Compound  Space group  Functional  Result
MnSn2F6  C2/c  HSE  sizes of the largest moments within atomic spheres (Mn) 4.19 μB
double perovskite NaBa2ReO6  -  r²SCAN  mean Bader basin volume (Na) 7.0 Å³; mean Bader basin volume (Ba) 22.8 Å³; mean Bader basin volume (Re) 8.3 Å³; mean Bader basin volume (O) 13.6 Å³